DFT results

BLYP run on Ti-Au-Al compound TiAuAl [F-43m], Hg_Al center, 1-in-8 replacement (remark: doubtful: it includes the strain energy of another functional's geometry) finished: substitution energy E_sub = 1.59 eV
r²SCAN run on Sc₃GeN [Cmcm], Hf_Sc center (14-fold site), 1-in-18 replacement finished: D(E) averaged from about 0.4 eV below to about 0.4 eV above E_F = 0.590 states/eV per atom
HSE run on Cr-Pd-Ga compound CrPd₆Ga [P4/mmm], Co_Pd center (next to 4 Cr and 8 Pd), 1-in-24 replacement (remark: doubtful: the cells may be in different spin or electronic states, so their differences needn't come from the stated change) finished: spin polarisation of the electronic states near the Fermi level = 13.06 %, total spin magnetic moment of the cell = 15.62 μB, largest atomic spin magnetic moment = 3.537 μB
GGA-PBEsol run on Ni5Sn [R32] finished: spin polarisation of the electronic states near the Fermi level = -6.03 %, largest atomic spin magnetic moment = 0.096 μB
r2SCAN+SOC run on Ag-Cu-Al compound AgCu₄Al₃ [Pmma] finished: D(E) averaged from about 0.4 eV below to about 0.4 eV above E_F = 0.224 states/eV per atom
r²SCAN run on Ag-In-Sn compound AgInSn₂ [P4/mmm], Cd_Ag center, 1-in-9 replacement (remark: doubtful) finished: D(E) averaged from about 0.4 eV below to about 0.4 eV above E_F = 0.376 states/eV per atom
GGA-PBEsol run on LaCuIrGe₂ (lanthanum copper iridium germanide) [I-4m2], (100)-oriented surface, slab thickness = 6.3 Å finished: specific surface energy = 1.32 J m⁻²
r²SCAN run on Ni-Cu compound NiCu₄, (110)-oriented slab, slab thickness ca. 8 Å, Miller indices {210} in the underlying cubic lattice, Co substitution at the outermost Cu positions finished: E_vac − E_F = 4.25 eV
vdW-DF-C09 run on NbVCu₂Ge₄ (niobium vanadium copper germanide) [P4mm], Hᵢ⁰ center, 32 atoms per supercell, pure elements as reference (remark: doubtful: it includes the strain energy of another functional's geometry) finished: formation energy E_f = 0.54 eV
GGA-PBEsol run on MoPd12 [Im-3], (001) surface, 11.0 Å film finished: E_vac − E_F = 5.08 eV
GGA-PBEsol run on Zn₂Hg₃Se₂Te₃ [Cm], (010)-oriented surface, slab thickness = 8.7 Å finished: electron affinity χ = 4.18 eV
HSE run on Ba₂SrWO₆ (barium strontium tungsten oxide) [C2/m] finished: volume per atom = 15.8 Å^3/atom
DD-r2SCANH run on Ba₂Zr₃O₈ (barium zirconium oxide) [C2/m], Liᵢ⁰ center, calculated in a cell of 26 atoms (remark: doubtful) finished: total spin magnetic moment of the cell = 0.000 μB, largest atomic spin magnetic moment = 0.032 μB
r²SCAN run on Ga₄InAs₂Sb₃ [R3m], Ge_Sb center (site 3 of 3), 1-in-9 replacement finished: cell length a = 4.240 Å, c = 52.23 Å, average distance from the impurity site to the 4 nearest atoms = 2.495 Å, atomic volume change ΔΩ/Ω_0 = -1.610 %
PET-OMAD-S (machine-learned potential) run on Ta₂MoN₃ (tantalum molybdenum nitride) [P-6m2], As_N center (next to 6 Ta), 1-in-12 replacement finished: substitution energy E_sub = 5.39 eV
r²SCAN run on CoLaGeN [P4/nmm], (100)-oriented surface, slab thickness = 5.7 Å finished: theoretical energy gap = 0.00 eV